Simulation summary

* orthorhombic ZrV2P [Cmcm, orthorhombic]: r2SCAN interband ε2 (3 eV) 18, interband ε2 (5 eV) 9.3
* Sc3PdGa2AlGe2 [Amm2]: r2SCAN interband ε2 (3 eV) 17, interband ε2 (5 eV) 9.8
* tetragonal YMg2CBi [P4/mmm, tetragonal]: r2SCAN interband ε2 (3 eV) 14, interband ε2 (5 eV) 6.8
* orthorhombic CaNiIn [Pnma, orthorhombic]: r2SCAN interband ε2 (0.5 eV) 54, interband ε2 (0.75 eV) 46, interband ε2 (1 eV) 36, interband ε2 (1.25 eV) 30, interband ε2 (1.5 eV) 20, interband ε2 (2 eV) 14
* hexagonal Y3IrGa3Ge2 [P-62m, hexagonal]: r2SCAN interband ε2 (3 eV) 20, interband ε2 (5 eV) 9.5
* monoclinic La8Au2In [C2/m, monoclinic]: r2SCAN interband ε2 (0.5 eV) 93, interband ε2 (0.75 eV) 60, interband ε2 (1 eV) 50, interband ε2 (1.25 eV) 42, interband ε2 (1.5 eV) 33, interband ε2 (2 eV) 22
* tetragonal TiWMn2 [P4/mmm, tetragonal]: r2SCAN interband ε2 (0.5 eV) 6.0, interband ε2 (0.75 eV) 7.5, interband ε2 (1 eV) 15, interband ε2 (1.25 eV) 25, interband ε2 (1.5 eV) 37, interband ε2 (2 eV) 46
* monoclinic Mg6PdAg5 [P2/m, monoclinic]: r2SCAN interband ε2 (0.5 eV) 29, interband ε2 (0.75 eV) 23, interband ε2 (1 eV) 7.6, interband ε2 (1.25 eV) 4.5, interband ε2 (1.5 eV) 5.0, interband ε2 (2 eV) 10
* tetragonal ordered Sr0.8Ca0.2Mg [P4/mmm, tetragonal]: r2SCAN interband ε2 (0.5 eV) 46, interband ε2 (0.75 eV) 16, interband ε2 (1 eV) 12, interband ε2 (1.25 eV) 8.9, interband ε2 (1.5 eV) 8.1, interband ε2 (2 eV) 11
* rhombohedral Ti2BiS [R3m, rhombohedral]: r2SCAN interband ε2 (3 eV) 15, interband ε2 (5 eV) 6.4
* orthorhombic LiPrGe2 [Pnma, orthorhombic]: r2SCAN interband ε2 (0.5 eV) 18, interband ε2 (0.75 eV) 20, interband ε2 (1 eV) 21, interband ε2 (1.25 eV) 17, interband ε2 (1.5 eV) 18, interband ε2 (2 eV) 17
* rhombohedral La2AuZn16 [R3m, rhombohedral]: r2SCAN interband ε2 (0.5 eV) 109, interband ε2 (0.75 eV) 62, interband ε2 (1 eV) 46, interband ε2 (1.25 eV) 39, interband ε2 (1.5 eV) 36, interband ε2 (2 eV) 31